Computed values

According to vdW-DF2, YTa7Se4 (Amm2) (middle impurity pair) (remark: doubtful: it includes the strain energy of another functional's geometry) has a defect–defect interaction energy (negative if attractive) of 0.070 eV.
According to r²SCAN, V_Ga (q = 0) (site 3 of 4) in Ga4Al3P4As3 (Imm2) (28-site supercell) has a mean outward displacement of first-shell atoms from the defect site of -0.081 Å and a max. displacement of host atoms of 0.115 Å.
At the r²SCAN level, V_Ni (q = 0) in NiCuAl3 (P3m1) (30-site supercell) shows a density of states within about 0.4 eV of the Fermi energy of 0.205 states/eV per atom.
At the r2SCAN+D3(BJ) level, NbTi2C3 (P-3m1) shows a density of states within about 0.4 eV of the Fermi energy of 0.253 states/eV per atom.
At the GGA-PBEsol level, the (101) surface of RhCo2Ni2Al5 (P4/mmm) (8.4 Å film) shows a density of states within about 0.2 eV of the Fermi energy of 0.619 states/eV per atom, an electron spin polarization in an energy window around E_F of -14.76 % and a largest local magnetic moment (spin contribution) of 1.212 μB.
According to DFT-LDA, As_Ge in CoGaGe (Pnma) (12.5% As doping) has a density of states within about 0.4 eV of the Fermi energy of 0.579 states/eV per atom.
At the HSE level, V_In (q = 0) (site 1 of 4) in In2AlAsSb2 (Pm) (24-site supercell) shows a theoretical width of the largest electronic gap close to E_F of 0.290 eV and a theoretical HOMO-LUMO energy gap ΔE_HL of 0.000 eV.
At the mBEEF level, a (0 1 0)-oriented surface of wolframite-type magnesium molybdate (P2/c) (17.1 Å thick) shows a valence band maximum below the vacuum level of 7.35 eV.
According to GGA-PBEsol, a (1 0 0)-oriented surface of strontium orthovanadate (C2) (8.7 Å thick) has an average nearest-neighbor distance of 1.879 Å, a distance between the top and bottom atomic planes of the slab of 8.883 Å and a shortest interatomic distance d_min of 1.671 Å.
At the r²SCAN level, Sn_Au (q = 0) in SrAu4Sn (F-43m) (24-atom cell, chemical potentials of the pure elements) (remark: doubtful) shows a defect formation energy of 0.39 eV.
At the HSE level, Ge_Al (4-fold site) in dicalcium aluminate (Fmmm) (substituted fraction x = 1/8) shows a cell length a of 7.380 Å, a cell length b of 7.547 Å, a lattice parameter c of 14.85 Å, an average of the 4 shortest interatomic distances from the doping site of 1.885 Å and a relative change in volume per atom of 0.916 %.
According to HSE, the (110) surface of AuInSn (F-43m) (9.3 Å film) has a theoretical E_g of 0.00 eV.
At the r2SCAN+D3(BJ) level, Br_S (site 2 of 7) in Nb2Mo2S7Se (Pm) (substituted fraction x = 1/14) shows a cell length a of 5.686 Å, a cell length b of 3.279 Å, a lattice parameter c of 12.37 Å, an average of the 3 shortest interatomic distances from the doping site of 2.629 Å and a relative change in volume per atom of 1.075 %.
At the GGA-PBEsol level, Au_Ni (next to 2 Si and 6 V) in V2CoNi2Si4 (P3m1) (substituted fraction x = 1/8) shows a density of states within about 0.4 eV of the Fermi energy of 0.636 states/eV per atom, a total magnetic moment per cell of 0.000 μB and a largest local magnetic moment (spin contribution) of 0.000 μB.
According to r²SCAN, V_Zn (q = 0) (site 3 of 4) in ordered Mg0.125Zn0.875O (C2) (32-site supercell) has a mean outward displacement of first-shell atoms from the defect site of 0.196 Å and a max. displacement of host atoms of 0.220 Å.
According to vdW-DF-cx, Sb4Te3 (R-3m) has a theoretical HOMO-LUMO energy gap ΔE_HL of 0.000 eV.
At the MACE-MPA-0 (machine-learned potential) level, zinc tantalate (Imm2) shows a formation enthalpy of -2.67 eV/atom.
At the GGA-PBEsol level, In_Cr in Z-phase NbCrN (substituted fraction x = 1/8) shows an energy of substitution of 2.63 eV.
According to HSE, BaSr4Ta4O15 (P3m1) has a theoretical E_g of 4.53 eV.
According to PBEsol+U, Y2Ir3Zn (R-3m) has a density of states within about 0.4 eV of the Fermi energy of 0.742 states/eV per atom.
At the optB86b-vdW+U+SOC level, the (11-20) surface of RbCrSe2 (P-3m1) (3.8 Å film) shows a magnetization M of 0.75 μB/atom.
According to GGA-PBEsol, V4AlS8 (F-43m) has a density of states within about 0.4 eV of the Fermi energy of 0.636 states/eV per atom.
According to vdW-DF, Li_Ni (site 1 of 2) in trilayer nickelate La438 (substituted fraction x = 1/6) has a density of states within about 0.4 eV of the Fermi energy of 0.176 states/eV per atom, an electron spin polarization in an energy window around E_F of -25.68 %, a total magnetic moment per cell of 1.702 μB and a largest local magnetic moment (spin contribution) of 0.410 μB.
At the GGA-PBEsol level, Ti_Hg in wurtzite-stannite Cu2HgSiSe4 (substituted fraction x = 1/4) (remark: doubtful: the moment doesn't fit the electron count, so bands are partly filled on this k-mesh) shows a theoretical width of the largest electronic gap close to E_F of 0.217 eV and a theoretical HOMO-LUMO energy gap ΔE_HL of 0.000 eV.